DFT results

1. Sn4PbZnSe6 (C2/m): PBEsol average volume per atom 25.5 Å^3/atom
2. Ca2MgPt4Ge3 (P-4m2): revTPSS average volume per atom 18.7 Å^3/atom